Calculated properties

Within transition-state theory on PBE0-D3(BJ), the gas-phase reaction Si(nBu)(OMe)3 → SiH(OMe)3 + C4H8 (C4H8: 1-butene) (remark: not checked against measurements) is found to have a log10 k_uni (s⁻¹) in the high-pressure limit at 200 °C of -22.5, a log10 k_uni (s⁻¹) in the high-pressure limit at 300 °C of -16.4 and a log10 k_uni (s⁻¹) in the high-pressure limit at 400 °C of -12.0.

the gas-phase reaction AlH2(OtBu) → AlH2(OH) + Me2C=CH2 was studied in transition-state theory on ωB97M(2)//PBE0-D3(BJ) (remark: not checked against measurements), where its log10 k_uni (s⁻¹) in the high-pressure limit at 200 °C equals -14.0, its log10 k_uni (s⁻¹) in the high-pressure limit at 300 °C equals -9.1 and its log10 k_uni (s⁻¹) in the high-pressure limit at 400 °C equals -5.6.

the gas-phase reaction PH2(NMe2) → PH + HNMe2 was studied in transition-state theory on CCSD(T)//PBE0-D3(BJ) (remark: not checked against measurements; the products need a change of spin), where its log10 k_uni (s⁻¹) in the high-pressure limit at 200 °C equals -10.7, its log10 k_uni (s⁻¹) in the high-pressure limit at 300 °C equals -6.5 and its log10 k_uni (s⁻¹) in the high-pressure limit at 400 °C equals -3.6.

Within transition-state theory on ωB97M(2)//ωB97M-V, the gas-phase reaction Zr(OMe)3(OiPr) → ZrH(OMe)3 + Me2CO (remark: not checked against measurements; the saddle lies below the separated products) is found to have a log10 k_uni (s⁻¹) in the high-pressure limit at 200 °C of -8.1, a log10 k_uni (s⁻¹) in the high-pressure limit at 300 °C of -4.4 and a log10 k_uni (s⁻¹) in the high-pressure limit at 400 °C of -1.8.

the gas-phase reaction BH2(NEtMe) → BH2(NHMe) + C2H4 was studied in transition-state theory on r²SCAN-D4//PBE0-D3(BJ) (remark: not checked against measurements), where its log10 k_uni (s⁻¹) in the high-pressure limit at 200 °C equals -23.8, its log10 k_uni (s⁻¹) in the high-pressure limit at 300 °C equals -17.2 and its log10 k_uni (s⁻¹) in the high-pressure limit at 400 °C equals -12.4.

the gas-phase reaction PtHMe(cod) → Pt(cod) + CH4 (cod: 1,5-cyclooctadiene) was studied in transition-state theory on PBE0-D3(BJ) (remark: not checked against measurements; the saddle lies below the separated products), where its log10 k_uni (s⁻¹) in the high-pressure limit at 200 °C equals -0.8, its log10 k_uni (s⁻¹) in the high-pressure limit at 300 °C equals 2.3 and its log10 k_uni (s⁻¹) in the high-pressure limit at 400 °C equals 4.5.

Within transition-state theory on PBE0-D3(BJ), the gas-phase reaction WO(NMe2)4 → W(O)H(NMe2)3 + MeN=CH2 (remark: not checked against measurements) is found to have a log10 k_uni (s⁻¹) in the high-pressure limit at 200 °C of -6.7, a log10 k_uni (s⁻¹) in the high-pressure limit at 300 °C of -3.4 and a log10 k_uni (s⁻¹) in the high-pressure limit at 400 °C of -1.0.

the gas-phase reaction PH2(NiPr2) → PH2(NHiPr) + propene was studied in transition-state theory on PBE0-D3(BJ) (remark: not checked against measurements), where its log10 k_uni (s⁻¹) in the high-pressure limit at 200 °C equals -17.2, its log10 k_uni (s⁻¹) in the high-pressure limit at 300 °C equals -11.8 and its log10 k_uni (s⁻¹) in the high-pressure limit at 400 °C equals -8.0.

the gas-phase reaction IrHF2 → IrF + HF was studied in transition-state theory on PBE0-D3(BJ) (remark: not checked against measurements; the saddle lies below the separated products; spin-orbit coupling is treated only roughly), where its log10 k_uni (s⁻¹) in the high-pressure limit at 200 °C equals -7.2, its log10 k_uni (s⁻¹) in the high-pressure limit at 300 °C equals -3.1 and its log10 k_uni (s⁻¹) in the high-pressure limit at 400 °C equals -0.2.

the gas-phase reaction BH2(NEtMe) → BH3 + MeN=CHMe was studied in transition-state theory on r²SCAN-D4//PBE0-D3(BJ) (remark: not checked against measurements; the saddle lies below the separated products), where its log10 k_uni (s⁻¹) in the high-pressure limit at 200 °C equals -8.6, its log10 k_uni (s⁻¹) in the high-pressure limit at 300 °C equals -4.8 and its log10 k_uni (s⁻¹) in the high-pressure limit at 400 °C equals -2.0.

Within transition-state theory on ωB97M-V//PBE0-D3(BJ), the gas-phase reaction BH2(NEt2) → BH + HNEt2 (remark: not checked against measurements; the saddle lies below the separated products; the program warned about an electronic state) is found to have a log10 k_uni (s⁻¹) in the high-pressure limit at 200 °C of -37.6, a log10 k_uni (s⁻¹) in the high-pressure limit at 300 °C of -27.9 and a log10 k_uni (s⁻¹) in the high-pressure limit at 400 °C of -21.1.

Within transition-state theory on ωB97M-V//PBE0-D3(BJ), the gas-phase reaction Sn(NEt2)4 → SnH(NEt2)3 + EtN=CHMe (remark: not checked against measurements) is found to have a log10 k_uni (s⁻¹) in the high-pressure limit at 200 °C of -10.8, a log10 k_uni (s⁻¹) in the high-pressure limit at 300 °C of -6.6 and a log10 k_uni (s⁻¹) in the high-pressure limit at 400 °C of -3.6.

the gas-phase reaction GeH3(SH) → GeH2 + H2S was studied in transition-state theory on r²SCAN-D4//PBE0-D3(BJ) (remark: not checked against measurements; the saddle lies below the separated products), where its log10 k_uni (s⁻¹) in the high-pressure limit at 200 °C equals -7.0, its log10 k_uni (s⁻¹) in the high-pressure limit at 300 °C equals -3.3 and its log10 k_uni (s⁻¹) in the high-pressure limit at 400 °C equals -0.8.

the gas-phase reaction GaH2(NiPr2) → GaH3 + iPrN=CMe2 was studied in transition-state theory on r²SCAN-D4//PBE0-D3(BJ) (remark: not checked against measurements; the saddle lies below the separated products), where its log10 k_uni (s⁻¹) in the high-pressure limit at 200 °C equals 0.1, its log10 k_uni (s⁻¹) in the high-pressure limit at 300 °C equals 2.5 and its log10 k_uni (s⁻¹) in the high-pressure limit at 400 °C equals 4.1.

the gas-phase reaction Ru(EtCp)Et(CO)2 → Ru(EtCp)H(CO)2 + C2H4 was studied in transition-state theory on ωB97M(2)//PBE0-D3(BJ) (remark: not checked against measurements), where its log10 k_uni (s⁻¹) in the high-pressure limit at 200 °C equals -9.0, its log10 k_uni (s⁻¹) in the high-pressure limit at 300 °C equals -5.0 and its log10 k_uni (s⁻¹) in the high-pressure limit at 400 °C equals -2.2.

Within transition-state theory on PBE0-D3(BJ), the gas-phase reaction TeH(OEt) → Te + EtOH (remark: not checked against measurements; the products need a change of spin) is found to have a log10 k_uni (s⁻¹) in the high-pressure limit at 200 °C of -4.2, a log10 k_uni (s⁻¹) in the high-pressure limit at 300 °C of -1.2 and a log10 k_uni (s⁻¹) in the high-pressure limit at 400 °C of 1.0.

the gas-phase reaction Zr(iBu)(NMe2)3 → ZrH(NMe2)3 + Me2C=CH2 was studied in transition-state theory on ωB97M-V//PBE0-D3(BJ) (remark: not checked against measurements), where its log10 k_uni (s⁻¹) in the high-pressure limit at 200 °C equals -0.6, its log10 k_uni (s⁻¹) in the high-pressure limit at 300 °C equals 1.8 and its log10 k_uni (s⁻¹) in the high-pressure limit at 400 °C equals 3.5.

Within transition-state theory on ωB97M(2)//PBE0-D3(BJ), the gas-phase reaction Be(OEt)2 → BeH(OEt) + MeCHO (remark: not checked against measurements; the saddle lies below the separated products) is found to have a log10 k_uni (s⁻¹) in the high-pressure limit at 200 °C of -7.4, a log10 k_uni (s⁻¹) in the high-pressure limit at 300 °C of -3.7 and a log10 k_uni (s⁻¹) in the high-pressure limit at 400 °C of -1.1.

Within transition-state theory on ωB97M-V//PBE0-D3(BJ), the gas-phase reaction Li(OEt) → Li(OH) + C2H4 (remark: not checked against measurements) is found to have a log10 k_uni (s⁻¹) in the high-pressure limit at 200 °C of -13.4, a log10 k_uni (s⁻¹) in the high-pressure limit at 300 °C of -8.7 and a log10 k_uni (s⁻¹) in the high-pressure limit at 400 °C of -5.3.

the gas-phase reaction Sb(vinyl)3 → SbH(vinyl)2 + C2H2 was studied in transition-state theory on ωB97M(2)//PBE0-D3(BJ) (remark: not checked against measurements), where its log10 k_uni (s⁻¹) in the high-pressure limit at 200 °C equals -21.0, its log10 k_uni (s⁻¹) in the high-pressure limit at 300 °C equals -14.9 and its log10 k_uni (s⁻¹) in the high-pressure limit at 400 °C equals -10.5.

Within transition-state theory on CCSD(T)//PBE0-D3(BJ), the gas-phase reaction Y(iPr)3 → YH(iPr)2 + propene (remark: not checked against measurements; the saddle lies below the separated products) is found to have a log10 k_uni (s⁻¹) in the high-pressure limit at 200 °C of 5.9, a log10 k_uni (s⁻¹) in the high-pressure limit at 300 °C of 7.1 and a log10 k_uni (s⁻¹) in the high-pressure limit at 400 °C of 8.0.

Within transition-state theory on r²SCAN-D4//PBE0-D3(BJ), the gas-phase reaction SiH3Et → SiH4 + C2H4 (remark: not checked against measurements) is found to have a log10 k_uni (s⁻¹) in the high-pressure limit at 200 °C of -22.2, a log10 k_uni (s⁻¹) in the high-pressure limit at 300 °C of -16.1 and a log10 k_uni (s⁻¹) in the high-pressure limit at 400 °C of -11.8.

the gas-phase reaction BH2(nPr) → BH + C3H8 was studied in transition-state theory on ωB97M-V//PBE0-D3(BJ) (remark: not checked against measurements), where its log10 k_uni (s⁻¹) in the high-pressure limit at 200 °C equals -30.2, its log10 k_uni (s⁻¹) in the high-pressure limit at 300 °C equals -22.6 and its log10 k_uni (s⁻¹) in the high-pressure limit at 400 °C equals -17.3.

the gas-phase reaction Sb(NEt2)3 → Sb(NHEt)(NEt2)2 + C2H4 was studied in transition-state theory on PBE0-D3(BJ) (remark: not checked against measurements), where its log10 k_uni (s⁻¹) in the high-pressure limit at 200 °C equals -14.9, its log10 k_uni (s⁻¹) in the high-pressure limit at 300 °C equals -9.9 and its log10 k_uni (s⁻¹) in the high-pressure limit at 400 °C equals -6.5.